First-principles data

amorphous HfO2 with 6.7 OH per nm², Cl atom (bonded to In; accepting an H bond from O; one of 2 alike) of intact adsorbed InCl3, coverage 0.84 per nm² by HSE06 ΔSCF on r2SCAN+rVV10 geometries (remark: its lab check passed, but had no case like this; one small patch, and a learned potential made the glass) => BE(Cl 2p3/2) relative to E_vac of the surface prior to adsorption (single-line experimental calibration) 203.20 eV
bare wurtzite ZnO(10-10), Cl atom (bonded to 2 Zn of the surface) of reacted HCl (split into Cl (on Zn) and H (on O)), coverage 0.75 per nm² by PBEsol ΔSCF on r2SCAN+rVV10 geometries (remark: its lab check passed, but had no case like this; other products may be lower) => BE(Cl 2p3/2) relative to E_vac of the surface prior to adsorption (single-line experimental calibration) 203.79 eV